Simulation summary

HSE06 gives Sr$_2$ZnS$_3$ (Pnma, no. 62) a heat of formation of -1.83 eV per atom.

r²SCAN+rVV10 gives ScAlTeO$_6$ (P4$_2$nm, no. 102) a heat of formation of -2.56 eV per atom.